Computed values

1. triclinic C3H3N7S3 (No. 2), under an applied pressure of 4.5 GPa: rVV10 average volume per atom 11.3 Å³/atom
2. rhombohedral ZnRu4Hf3 (No. 166), +3% equibiaxial strain in (0001): GGA-PBEsol average volume per atom 16.2 Å³/atom
3. orthorhombic Ga2BN3 (No. 44), under an applied pressure of 10 GPa: GGA-PBEsol average volume per atom 8.9 Å³/atom
4. ZrTiS4 (P2/m), -1.5% biaxial strain in the (100) plane: r2SCAN+D3(BJ) average volume per atom 20.4 Å³/atom
5. hexagonal ZrTe2 (No. 186), +2.4% axial strain in the [11-20] direction: rev-vdW-DF2 average volume per atom 31.0 Å³/atom
6. trigonal TeP2O6F2 (No. 147), +2% equibiaxial strain in (0001): r2SCAN+D3(BJ) average volume per atom 14.3 Å³/atom
7. HfTiNbSn (P4mm), -0.8% biaxial strain in the (001) plane: HISS average volume per atom 19.2 Å³/atom
8. tetragonal Co6SiSb (No. 123), -1.5% axial strain in the [001] direction: SevenNet-l3i5 (machine-learned potential) average volume per atom 11.9 Å³/atom